Calculated properties

tetragonal SnRh5YP2 in P4/mmm was studied in DFT-r2SCAN, where its resistivity times mean free path along worst axis equals 114 ×10⁻¹⁶ Ω m².